Simulation summary

The etch step (*O)3Si(CH3) + Cl(g) → (*O)3Si(CH2•) + HCl(g) (Cl• taking H) on α-cristobalite SiO2(101) surface with 4.9 single silanols/nm² (A_cell = 1.63 nm²) was studied in HSE06-D3(BJ)//r2SCAN+rVV10 (remark: not checked against measurements; the product is barely a minimum), where its desorption energy of the gas-phase product equals 0.33 eV.